bare Ru(0001) versus amorphous Si3N4 with 4.3 NH2 and 4.3 NH per nm², initial uptake of bis(ethylcyclopentadienyl)ruthenium after the inhibitor hexamethyldisilazane (100 Pa; a layer with a one-molecule gap in each cell wherever it stays), precursor at 10 Pa | transition-state theory on optB88-vdW//r2SCAN+rVV10 (no better than guessing on published processes) (remark: r2SCAN+rVV10 missed its lab check on sticking probabilities; first steps on ideal surfaces, not a film's selectivity; one patch of a glass that a learned potential made; the slab has a lower form; this approach missed its lab check on selectivity; uptake on Ru(0001) may be too high; uptake on Si3N4 is rough) | log10 of the uptake rate on Ru(0001) over that on Si3N4 (150 °C): 20.4 | log10 of the uptake rate on Ru(0001) over that on Si3N4 (250 °C): 17.5 | log10 of the uptake rate on Ru(0001) over that on Si3N4 (350 °C): 15.5